compound	case	functional	remark	solute-induced change in the work of separation per solute atom in the Rice-Wang model, solute on the CoSi$_2$ side after fracture (negative = embrittling) [eV]
interstitial H at the coincidence interface of Si-terminated CoSi2(111) with β-Si3N4(0001)	solute coverage 1 atom per 0.49 nm², 4:1 coincidence cell, 0° rotation, Si$_3$N$_4$ strained -1.2% and -1.2%	DFT (PBEsol)	the same calculation in r2SCAN missed its lab check; an idealized interface, with no sites tried inside the Si3N4; the fracture surfaces are metastable	0.10